Computed values

Calculations on Rb2CdZnH2Te2 (space group P21/m) with r2SCAN+rVV10 yield an enthalpy of formation of -0.6 eV per atom. Calculations on zinc orthotitanate (space group R-3, rhombohedral) with HSE06 yield an enthalpy of formation of -2.3 eV per atom. When Zn2TiO4 (Fd-3m) is measured, the formation enthalpy is -393.1 kcal/mol (298 K). With r2SCAN0, we obtain for Ba26TmO26N (space group Fm-3m, cubic) an enthalpy of formation of -2.7 eV per atom. Calculations on TbRu2P2 (space group I4/mmm, tetragonal) with r2SCAN yield an enthalpy of formation of -1.1 eV per atom. With r2SCAN, we obtain for Hf8Ti24CuC20S16 (space group R-3m, rhombohedral) (spin polarisation off) an enthalpy of formation of -1.3 eV per atom. With HSE06, we obtain for Sr2SnO4 (space group P42/ncm) an enthalpy of formation of -2.4 eV per atom. With r2SCAN+rVV10, we obtain for TiSnO4 (space group P2/c, monoclinic) an enthalpy of formation of -2.7 eV per atom. With r2SCAN, we obtain for TaSiTe (space group P4/nmm, tetragonal) an enthalpy of formation of -0.4 eV per atom.